Calculated properties

## CuPt-ordered InAlP2
PBEsol results
reciprocal of the direction-averaged inverse hole effective mass: 0.248 m₀

## clinopyroxene MgGeO3
PBE results
reciprocal of the direction-averaged inverse hole effective mass: 2.162 m₀